interstitial Si near the interface of SiO2 on Si(001) (model 3), 2.3 Å into the amorphous SiO2 from interface 1, bonded to 2 O + 2 Si at charge +2, bonded to 3 Si at charge -2, Fermi level at the VBM of Si, against Si
functional: HSE06 hybrid DFT
remark: one site in one model; its depth differs with its charge; not checked against measurements
formation energy (q = -1): 2.98 eV
formation energy (q = -2): 5.25 eV